Simulation summary

We ran r²SCAN on tetragonal RuNi (P4/mmm, No. 123) (strained +3% in shear between [001] and [100]) and found that its lowest zone-centre optic mode frequency (negative when imaginary) is 175.0 cm^-1.

When monoclinic ordered Zr0.5Ti0.5Nb2Si6 (P2, No. 3) is calculated with PET-MAD-S 1.6 (machine-learned potential), the lowest zone-centre optic mode frequency (negative when imaginary) is 153.2 cm^-1.